Computed values

When a (10-10) slab of Ag<sub>6</sub>LaBa<sub>2</sub> (P6/mmm, #191) (21.6 Å slab) is calculated with PBEsol, the surface energy per unit area is 0.73 J/m2.
We ran HSEsol on a neutral Pd vacancy (next to 7 Ag, 1 Mg and 4 Pd) in MgPd6Ag5 (C2/m) (36-atom cell) and found that its mean density of states in a window of roughly ±0.4 eV centred on E<sub>F</sub> is 0.264 states/eV per atom.